First-principles data

| Crystal | Space group | Method | Remark | Result |
|---|---|---|---|---|
| Ag2MgGeO4 | Pc, monoclinic | r2SCAN meta-GGA | no self-trapped carrier was found | self-trapping energy EST for electrons 0.00 eV |
| TlGaO3 | P63/mmc, hexagonal | r2SCAN meta-GGA | no self-trapped carrier was found | self-trapping energy EST for electrons 0.00 eV |
| TiO2 | Pmmn, orthorhombic | r2SCAN+rVV10 | - | self-trapping energy EST for electrons 0.15 eV; depth of the electron polaron state below the conduction band minimum 0.58 eV; Ti-centered electron polaron level depth 0.58 eV |
| Pb3Hf2O10 | P21/c | r2SCAN meta-GGA | no self-trapped carrier was found | self-trapping energy EST for electrons 0.00 eV |
| Nb2WO8 | Pmn21, orthorhombic | r2SCAN meta-GGA | - | self-trapping energy EST for electrons 0.18 eV; depth of the electron polaron state below the conduction band minimum 0.72 eV |
| YNbO4 | I41/amd, tetragonal | r2SCAN meta-GGA | - | self-trapping energy EST for electrons 0.58 eV; depth of the electron polaron state below the conduction band minimum 1.80 eV; Nb-centered electron polaron level depth 1.80 eV |
| TaVO5 | Cmcm, orthorhombic | r2SCAN meta-GGA | - | self-trapping energy EST for electrons 0.29 eV; depth of the electron polaron state below the conduction band minimum 1.15 eV; energy gain from electron self-localization on a metal or metalloid atom 0.29 eV |
| In2TiO5 | Pnma, orthorhombic | r2SCAN+rVV10 | no self-trapped carrier was found | self-trapping energy EST for electrons 0.00 eV |